At the r2SCAN level, F substituting for O (F_{O}) (site 1 of 2) in orthorhombic Na5InO4 in Pmmn (sublattice concentration 1/16) shows a computed widest DOS gap near the Fermi level EF of 2.106 eV and a computed E_LUMO − E_HOMO of 0.000 eV.
At the LDA level, a neutral Mg interstitial (Mg_{i}) in triclinic MgPb2SnS4 in P-1 (32-atom supercell) shows a computed widest DOS gap near the Fermi level EF of 0.599 eV and a computed E_LUMO − E_HOMO of 0.000 eV.
At the DD-r2SCANH level, a neutral vacancy on the Ca sublattice (V_{Ca}) (8-fold site) in CaCO3-IIIb in P-1 (40-atom supercell) shows a computed widest DOS gap near the Fermi level EF of 5.686 eV, a computed E_LUMO − E_HOMO of 1.975 eV, a total spin magnetic moment of the cell of 2 μB and a maximum atom-resolved spin moment of 0.497 μB.
According to DD-r2SCANH, a neutral Al interstitial (Al_{i}) in trigonal BaSrAl4O8 in P-31m (42-atom supercell) (remark: doubtful) has a computed widest DOS gap near the Fermi level EF of 3.072 eV.
According to HSE06, a neutral vacancy on the O sublattice (V_{O}) (site 2 of 3) in monoclinic AgGeAsO5 in C2/c (32-atom supercell) has a computed widest DOS gap near the Fermi level EF of 2.658 eV and a computed E_LUMO − E_HOMO of 2.658 eV.
According to HSEsol, a neutral O vacancy (2-fold site) in a sheet of CuSO4 (24-atom cell) (remark: doubtful) has a computed widest DOS gap near the Fermi level EF of 2.627 eV.
According to TM, a neutral vacancy on the Hf sublattice (V_{Hf}) (site 1 of 2) in trigonal ordered Hf0.8Ti0.2S2 in P-3m1 (45-atom supercell) has a computed widest DOS gap near the Fermi level EF of 0.563 eV and a computed E_LUMO − E_HOMO of 0.563 eV.
At the HSE06 level, C substituting for N (site 1 of 6) in Sc4InAlN6 in Pmm2 (1 in 24) shows a computed widest DOS gap near the Fermi level EF of 0.711 eV, a computed E_LUMO − E_HOMO of 0.711 eV, a total spin magnetic moment of the cell of 1 μB and a maximum atom-resolved spin moment of 0.462 μB.